r²SCAN predicts that Ir3Zn7 (C2/m) has a formation energy of -0.24 eV per atom.

r²SCAN predicts that CrHfCN (P4/mmm) has a density of states within about 0.4 eV of the Fermi level of 0.144 states/eV per atom and a largest spin moment on one atom of 2.637 μB.

PET-MAD-S 1.6 (machine-learned potential) predicts that a (110) slab of Ru4Pt3 (I4/mmm) (t_film = 7.6 Å) has a surface energy of 2.75 J/m².

r²SCAN predicts that Cd2Hg3Zn3S8 (P-4) has a lattice constant a of 5.723 Å and a lattice constant c of 11.34 Å.

r²SCAN predicts that Ti3MoRh2 (P4/mmm) has a volume of 15.0 Å³ per atom.

HSE gives a (100) slab of HfZr5N5 (C2/m) (t_film = 9.6 Å) (remark: doubtful: it includes the strain energy of another functional's geometry) a surface energy of 2.96 J/m².

r²SCAN predicts that a neutral missing cesium atom (v_Cs) in CsH2N (P1) (52 atoms per supercell) (remark: doubtful: the result may have an error that comes from the set-up or the analysis) has a largest spin moment on one atom of 0.057 μB.

DD-RSH-CAM predicts that In2Al3As3Sb2 (Imm2) has a calculated widest gap near the Fermi level of 1.058 eV and a calculated gap between filled and empty levels of 1.058 eV.

PET-OMat-S (machine-learned potential) gives LiAuC2 (P-6m2) a volume of 16.9 Å³ per atom.

DFT-LDA predicts that Ga2Te4Se (C2/m) has a formation energy of -0.20 eV per atom.

r²SCAN+rVV10 predicts that tin-site iron (Fe_Sn) in tetragonal stannous oxide (substitution level 1/16) has a lattice constant a of 3.789 Å, a lattice constant c of 4.752 Å, a mean distance from the doped site to its 4 nearest neighbours of 1.989 Å and a change in volume per atom of -0.359 %.

PET-OMAD-S (machine-learned potential) predicts that a (101) slab of LaZnPO (P4/nmm) (t_film = 7.3 Å) has a surface energy of 0.61 J/m².

HSE gives a (10-10) slab of Li3LaAs2 (P-3m1) (t_film = 14.9 Å) an ionization potential of 4.27 eV.

HSE gives TaSn2 (Fddd) (remark: doubtful: it includes the strain energy of another functional's geometry) a formation energy of -0.06 eV per atom.

HSE predicts that Li3BrI2 (Imm2) has a calculated widest gap near the Fermi level of 5.262 eV and a calculated gap between filled and empty levels of 5.262 eV.

r²SCAN+D3(BJ) gives an isolated sheet of YClBr2 (C2/m) (1L nanosheet) an electron affinity of 3.28 eV.